When Fe2MnGe in F-43m is calculated with r2SCAN meta-GGA, the CIE L* is 75, the color coordinate a* is 3, the CIE b* is 5 and the C*ab is 6.
We ran r2SCAN meta-GGA on Li8USe6 in R-3 and found that its magnitude of ms(U) with SOC is 1.87 μB.
When Li4MnH6 in Im-3m is calculated with r2SCAN meta-GGA, the electron DOS effective mass is 12 mₑ, the CB effective density of states at room temperature is 1.1e+21 per cm³, the energy distance to the next-lowest conduction band with the same spin orientation is 0.60 eV, the effective mass of a hole (m*h) is 15 mₑ, the valence band DOS mass is 15 mₑ and the effective valence band density of states (300 K) is 1.4e+21 per cm³.
We ran r2SCAN meta-GGA on HfZrRhZn in P4mm and found that its shear modulus G is 40.8 GPa, its E-modulus is 112 GPa, its lateral contraction ratio ν is 0.37, its mass density is 10.2 g/cm³, its bulk modulus is 143 GPa and its universal anisotropy index (5G_V/GR + KV/KR − 6) is 0.32.
We ran HSE06 hybrid DFT on Li2PdO2 in Immm and found that its computed smallest valence-to-conduction band separation at the same k-point is 3.73 eV and its computed Eg^SOC is 3.20 eV.
When Zr6IrP2 in P-62m is calculated with r2SCAN meta-GGA, the bare conduction-electron plasma energy Ep is 3.22 eV, the smallest principal Drude plasma energy ħω_p is 2.56 eV, the energy of the lowest-lying plasmon is 17.91 eV, the localised surface plasmon Q factor (−ε1/ε2) for 633 nm light is 0.10, the solar absorptance at zero transmittance is 41 % and the visible light transmittance of a 10 nm film is 20 %.
When Ba2AgAuSb2 in P-6m2 is calculated with r²SCAN+rVV10, the average Bader volume of Ba is 27.8 Å^3, the average Bader volume of Ag is 26.3 Å^3, the average Bader volume of Au is 30.3 Å^3 and the average Bader volume of Sb is 36.6 Å^3.
We ran r²SCAN+rVV10 on Sr4AsCl5 in C2/m and found that its cell volume per atom is 31 Å^3/atom.
We ran r2SCAN meta-GGA on Ti5Rh6Cu in Immm and found that its average interband contribution to Im(ε) in the 800–2500 nm range is 33.
When YMg9Ag3 in C2/m is calculated with r2SCAN meta-GGA, the reflectivity for light of wavelength 450 nm is 67 %, the reflectivity for light of wavelength 550 nm is 66 %, the reflectivity for light of wavelength 633 nm is 66 % and the reflectivity for light of wavelength 650 nm is 66 %.
We ran r²SCAN+rVV10 on PbSn2As2 in R-3m and found that its abs(CQ) for As is 1.20 MHz and its highest-frequency As NQR line is 0.602 MHz.
We ran r2SCAN meta-GGA on Bi5O7(NO3) in P21/c and found that its hole effective mass at 8 degrees from the crystallographic c direction is 7.3 mₑ, its hole eff. mass (b direction) is 13 mₑ and its hole effective mass at 8° from the normal to the bc plane is 22 mₑ.
When K2CePuO4 in P2/m is calculated with r²SCAN+U, the electron DOS effective mass is 7.2 mₑ, the CB effective density of states at room temperature is 4.9e+20 per cm³, the energy distance to the next-lowest conduction band with the same spin orientation is 0.08 eV, the opposite-spin CB edge relative to the overall CB minimum is 0.53 eV, the effective mass of a hole (m*h) is 16 mₑ and the valence band DOS mass is 18 mₑ.
We ran r2SCAN meta-GGA on Sc3Ir2PdAl3 in P-62m and found that its formation energy from the elements is -0.9 eV atom⁻¹.
We ran r2SCAN meta-GGA on Ca4Bi2O9 in P21/c and found that its electron effective mass along [010] is 0.63 mₑ, its effective electron mass in the a direction is 0.95 mₑ and its out-of-plane (⊥ ab) electron effective mass m* is 1.4 mₑ.
When Sc3TaO7 in C2221 is calculated with r2SCAN meta-GGA, the electron effective mass me* along the c direction is 1.4 mₑ, the effective electron mass in the a direction is 2.5 mₑ and the electron effective mass along [010] is 3.0 mₑ.
We ran r2SCAN meta-GGA on Ba2MgF6 in I4/mmm and found that its conduction-band effective mass is 0.68 mₑ.
We ran r2SCAN meta-GGA on Rb3BiNp2O9 in P-3m1 and found that its cell volume per atom is 16 Å^3/atom.
When CaPdAuSn in F-43m is calculated with r2SCAN meta-GGA, the computed band-gap energy is 0.0 eV.
When Rb3Mg2SnCl9 in P-3m1 is calculated with r²SCAN+rVV10, the NN Mg–Cl separation is 2.47 Å, the NN Sn–Cl separation is 2.75 Å and the NN Rb–Cl separation is 3.59 Å.
We ran r²SCAN+U+rVV10 on Rb2VCl4F in P4/mmm and found that its average Bader volume of Rb is 25.9 Å^3, its average Bader volume of V is 8.9 Å^3, its average Bader volume of Cl is 31.2 Å^3 and its average Bader volume of F is 13.8 Å^3.
When Ca2RhGa7 in P-4m2 is calculated with r2SCAN meta-GGA, the ħω_p is 4.75 eV, the square root of the mean-square Fermi velocity is 6.70 ×10⁵ m/s, the resistivity–mean free path product (ρλ) is 15.6 ×10⁻¹⁶ Ω m², the ħω_p,min is 2.97 eV, the Drude plasma energy (maximum over directions) is 5.43 eV and the resistivity × MFP along the best axis is 12.2 ×10⁻¹⁶ Ω m².
When BaPtGa3 in I4mm is calculated with r2SCAN meta-GGA, the zz component of the Ba electric-field-gradient tensor in its principal axis system is 6.62 ×10²¹ V/m², the Ba quadrupolar asymmetry parameter ηQ is 0.00, the abs(CQ) for Ba is 37.8 MHz and the highest-frequency Ba NQR line is 18.9 MHz.
We ran r2SCAN meta-GGA on Ca2AgCoN2 in Pmmm and found that its mass density is 4.72 g/cm³.